| Formula | Case | Functional | Remark | Result |
|---|---|---|---|---|
| monoclinic HfO2 | Mo_Hf center, net spin 2 μB at charge -2 and 1 μB at charge -3 | DD-r²SCAN | one charge is never the lowest (negative U) | mass-weighted structural difference ΔQ = (Σ mi ΔR_i²)^½ between charge states -2 and -3 4.89 amu^½ Å; max. atomic displacement, -2/-3 0.40 angstrom |
| beta-Si3N4 | N_Si center, net spin 0 μB at charge +1 and 1 μB at charge 0 | HISS | - | mass-weighted structural difference ΔQ = (Σ mi ΔR_i²)^½ between charge states +1 and 0 3.47 amu^½ Å; max. atomic displacement, +1/0 0.46 angstrom |
| 4H-SiC | Ir_i center, net spin 1 μB at charge 0 and 0 μB at charge -1 | DD-r²SCAN | - | mass-weighted structural difference ΔQ = (Σ mi ΔR_i²)^½ between charge states 0 and -1 2.47 amu^½ Å; max. atomic displacement, 0/-1 0.18 angstrom |
| interstitial oxygen near the interface between amorphous Al2O3 and the underlying amorphous InGa3Zn2O8 | 0.9 Å into the amorphous InGa3Zn2O8 from interface 2, bonded to 1 Al + 1 In + 1 O at charge +2, bonded to 1 Ga + 1 In + 1 Zn at charge -2 | HSE06 hybrid DFT | one site in one model; the glass itself may hold the carrier; not converged with the cell's size; this method missed its lab check; includes rebonding | mass-weighted atomic displacement on charge capture or emission, ΔQ (+2/0) 15.2 amu^½ Å |